| Compound | System | Theory | Remark | (0/-) thermodynamic transition level below the conduction band edge [eV] | (-/2-) thermodynamic transition level below the conduction band edge [eV] | (0/-) thermodynamic transition level above the valence band edge [eV] | (-/2-) thermodynamic transition level above the valence band edge [eV] |
|---|---|---|---|---|---|---|---|
| interstitial O in amorphous InGaZnO4 | at a site where it rests at charge 0 as a peroxide ion, with O bonded to Zn at 1.95 Å, Zn at 2.06 Å, and O bonded to Ga at 1.90 Å, In at 2.32 Å | HSE06 | a learned potential made the glass; not checked against measurements, and a related check on crystals missed; a single hole may be bound too weakly; one site in one model | -0.07 | 1.53 | 2.55 | 0.95 |